Computed values

Crystal	System	Functional	Remark	Adsorption energy of the intact molecule, negative when bound [eV]
aminated monoclinic HfO2(001), with 3.8 bridging NH2 and 3.8 bridging OH per nm²	tricarbonyl(trimethylenemethane)ruthenium adsorbed, 1.06 nm² cell	optB88-vdW//r2SCAN+rVV10	not checked against measurements; a lower, reacted state exists; the slab has a lower form	-0.70